DFT results

- cubic (zinc blende) AlN with 2.08% cation substitution by Zn and 2.08% anion substitution by O, 0 GPa, Al₄₇ZnN₄₇O quasirandom supercell, single configuration: r²SCAN+rVV10 effective coordination number of Al 4.0, mean bond length of Al 1.889 Å, effective coordination number of Zn 3.6, mean bond length of Zn 1.992 Å, effective coordination number of N 4.0, mean bond length of N 1.890 Å
- amorphous In-Ga-Zn-O (In:Ga:Zn = 3:2:1), O atom (bonded to 2 In and 1 Zn; 2.62 Å from the defect) at interstitial H (charge -1; as H on metal; nearest metals In at 1.9 Å, In at 1.9 Å, Zn at 2.7 Å, In at 3.2 Å and In at 3.3 Å): r²SCAN (remark: not checked against measurements; a learned potential made the glass; usually not the lowest form at this charge; without the cell's charged background, about 0.2 eV higher per unit of positive charge; with the core hole its sign may differ) initial-state O 1s binding-energy shift (relative to its element's mean in the defect-free film) -0.29 eV, initial-state O 1s binding-energy shift (relative to the same atom without the defect) -0.33 eV
- hydroxylated monoclinic HfO₂(1̄11) surface (2.3 terminal OH/nm², 2.3 bridging OH/nm²), surface Hf atom (bonded to 6 O, and to N of the adsorbate; 1.8 Å below the adsorbate-free surface's top heavy atom; one of 2 alike) beside the adsorbed product of the step O-Hf(NMe2)3* + O3 → O-Hf(NMe2)2(NMeCH2-OOOH)* (earlier: Hf(NMe2)4 binds at O-H and loses NMe2 as HNMe2), surface concentration Γ = 0.76 nm⁻²: r²SCAN ΔSCF on r²SCAN+rVV10 geometries (remark: its lab check passed, but had no case like this; the product may have lower forms; less sure for a transition metal in a compound) core-level Hf 4f7/2 binding-energy shift (relative to the substrate's own line) 0.04 eV, initial-state part of the Hf 4f7/2 shift (relative to the substrate's own line) 0.07 eV, final-state (screening) part of the Hf 4f7/2 shift (relative to the substrate's own line) -0.03 eV
- amorphous In-Ga-Zn-O (In:Ga:Zn = 3:1:1), Ga atom (bonded to 4 O at 1.84 to 1.88 Å), non-defective cell, melt-quench realization 3: HSE06 on r²SCAN geometries (remark: such values missed their lab check; a learned potential made the glass) quadrupole coupling C_Q of ⁷¹Ga -18.3 MHz
- MnP-type PtSi(010) with a flat, clean surface, 134 Å² surface cell: r²SCAN (remark: not checked against measurements) fraction of reflected electrons that keep their in-plane wavevector 1, fraction of electrons reflected into another band 0.09
- AlMe3 adsorbed on chlorinated α-Al2O3(0001), with 5.1 terminal Cl and 5.1 bridging OH per nm², coverage 0.73 per nm², reacted: split into AlC2H6Cl (with Cl from the surface, on Cl) and CH3 (on Al), 1 Al-C bond opened: RPBE-D3//r²SCAN+rVV10 (remark: not checked against measurements; counts from the monomer, though the vapour can be largely dimers; other products may be lower) reactive adsorption energy from the gas (negative if exothermic) -0.70 eV
- TiN in Fm3̄m, (301)-oriented surface, miscut from (100), without reconstruction: RPBE on rescaled PBEsol geometries (remark: not checked against measurements) work function 2.8 eV; vs expt.: TiN (Fm-3m): work function = 3.75 eV
- Cu in Fm3̄m, randomly located carbon interstitial defects (C_i), mean over directions with stationary atoms, 2.9 defects for every 100 sites of the host lattice: r²SCAN + Kubo-Greenwood on PBEsol geometries (remark: not checked against measurements) residual resistivity 21.8 μΩ cm, residual resistivity per defect concentration 7.6 μΩ cm per % of sites
- near-interfacial V_O in an amorphous HfO₂/In₃GaZn₂O₈ bilayer, both layers amorphous, 6.4 Å deep in a-In₃GaZn₂O₈ from interface 1, bonded to 1 Ga, 2 In and 1 Zn, for E_F at the valence band edge of a-In₃GaZn₂O₈ and O₂ molecules as the reservoir: r²SCAN (remark: one site in one model; a lower structure may be missing; not checked against measurements) formation energy (charge +2) -0.06 eV
- GaN in the flat-layer P6_3/mmc-type hexagonal structure (planarity imposed), 41.7% of cation sites occupied by Sc, wz (0001) in-plane lattice, ε_∥ = +1%, 1 SQS, Ga₂₈Sc₂₀N₄₈: LDA (remark: not checked against measurements) energy relative to the wurtzite film 186.8 meV per formula unit
- m-ZrO₂, C–H defect pair (C(O)–Hᵢ), charge -1, at a 4-fold site of O, C1 symmetry, local vibrational mode: the 2nd highest of 2, a bend or wag of H across its bond to C: HSE06 at r²SCAN's lattice (remark: the structure may be metastable in r2SCAN) harmonic wavenumber 1004 cm-1
- free-standing fluorite (Fm-3m) CeO₂(110) slab with 8 cation layers, adsorbate density 2 H₂O/42 Å² on each face: one-shot HSE06 on r²SCAN+rVV10 orbitals and geometries (remark: this method missed its lab check; sensitive to the arrangement of H; the k-mesh can miss a band edge) ionisation energy (from the bulk band edge, mean of both faces) 6.29 eV
- gas-phase reaction P(SiH3)3 → P(SiH3)2 + SiH3: ωB97M(2)//PBE0-D3(BJ) bond dissociation enthalpy at 298 K 314.1 kJ/mol
- low-density amorphous InGaZnO₄ (4.75 g/cm³), O atom (neighbours Zn at 1.89 Å (which has 4 O), In at 2.06 Å (5 O), In at 2.11 Å (5 O); H at 2.29 Å; 2.29 Å from the defect) at interstitial H (charge 0; as H on metal; nearest metals In at 2.3 Å, In at 2.5 Å, In at 2.6 Å, Ga at 2.7 Å and In at 2.8 Å): HSE06 on r²SCAN geometries (remark: a learned potential made the glass; the structure isn't a minimum in HSE06; this form is never the stable one in HSE06) net s spin on the atom (in its PAW sphere) 0.006 electrons, net p spin on the atom (in its PAW sphere) 0.073 electrons
- amorphous Ga-Zn-O with Ga:Zn = 1:2, metal atom (of those within 4 Å) whose 1s level changes most at interstitial H (charge +1): LAK ΔSCF on r²SCAN geometries (remark: not checked against measurements; a learned potential made the glass; most sites include a lasting rearrangement of the glass) scatter (1σ) of the core-level Ga 2p binding-energy shift (over 5 sites where that is Ga) 0.28 eV
- pristine Ru(0001), diethyl sulfide adsorbed, in-plane cell area 1.01 nm²: r²SCAN+rVV10 molecular adsorption energy (negative if bound) -2.42 eV